Simulation summary

Within harmonic transition-state theory on r²SCAN+rVV10//rev-vdW-DF2, the detachment of the hexafluoroacetylacetonato ligand from Ru(hfac)(CO)2 to form Ru(CO)2 on Ru(0001) (reactant and both products adsorbed) (hfac: hexafluoroacetylacetonate) (remark: the same calculation in rev-vdW-DF2 missed its lab check on barriers; the saddle has no imaginary mode on a rigid slab; the barrier may be too low, as DFT didn't follow the whole path) is found to have a base-10 logarithm of the forward reaction rate constant in s⁻¹ at 200 °C of 6.1, a base-10 logarithm of the forward reaction rate constant in s⁻¹ at 300 °C of 7.4, a base-10 logarithm of the forward reaction rate constant in s⁻¹ at 400 °C of 8.2 and a log10 of the site-normalized backward rate constant in s⁻¹ at unit coverages, 300 °C of 7.1.

Within harmonic transition-state theory on rev-vdW-DF2, NH2(ads) → NH(ads) + H(ads) on the Mo(110) surface (remark: this method missed its lab check on barriers) is found to have a base-10 logarithm of the forward reaction rate constant in s⁻¹ at 200 °C of 9.3, a base-10 logarithm of the forward reaction rate constant in s⁻¹ at 300 °C of 10.0, a base-10 logarithm of the forward reaction rate constant in s⁻¹ at 400 °C of 10.5 and a log10 of the site-normalized backward rate constant in s⁻¹ at unit coverages, 300 °C of 0.8.